HISS predicts that tetragonal MoTa6W in I4/mmm has a near-Fermi-level density of states (DOS, window half-width ≈ 0.2 eV) of 0.866 states/eV per atom.
HSE06 hybrid DFT predicts that a (010)-oriented orthorhombic Hg2S2Te3Zn3 surface in Imm2 (8.5 Å film) has a calculated VBM–CBM gap of 1.4 eV.